Simulation summary

Within RPBE ΔSCF on r²SCAN+rVV10 geometries, a surface Ta atom (bonded to 5 N, and to Br of the adsorbate; 0.5 Å below the adsorbate-free surface's top heavy atom; one of 2 alike) beside reacted Br2 (split into 2 × Br (on Ta)) on clean c-TaN(100) with a distorted structure (coverage 0.65 per nm²) (remark: its lab check passed, but had no case like this; the thin slab distorts; the surface is metastable, as it has a lower form; the slab is probably too thin, so it may be 0.4 eV off; its calibration, in a metal, may not carry over; other products may be lower) is found to have a BE(Ta 4f7/2) relative to the Fermi edge with single-line experimental calibration of 23.83 eV. Within RPBE ΔSCF on r²SCAN+rVV10 geometries, a surface Ta atom (bonded to 10 Ta, and to O of the adsorbate; 0.1 Å above the adsorbate-free surface's top heavy atom; one of 2 alike) beside the adsorbed product of the step OMe* → H2C=O* + H* (earlier: OMe is adsorbed alone) on clean Ta(110) (coverage 0.81 per nm²) (remark: the product may have lower forms) is found to have a BE(Ta 4f7/2) relative to the Fermi edge with single-line experimental calibration of 22.25 eV and a Ta 4f7/2 core-level shift with respect to the substrate line of 0.68 eV.